DFT results

m-O₂Zr, Zr-site Pt, charge -3, spin 1/2, about C1 symmetry, nucleus: O with 3 Zr at 2.03 to 2.25 Å, 5.02 Å from the atom with the most spin
functional: HSE06
remark: this charge is never the stable one
principal ¹⁷O hyperfine value (smallest in size): -1.29 MHz
principal ¹⁷O hyperfine value (middle in size): -1.33 MHz
principal ¹⁷O hyperfine value (largest in size): -4.02 MHz
core-polarization part of the isotropic ¹⁷O hyperfine coupling: 0.64 MHz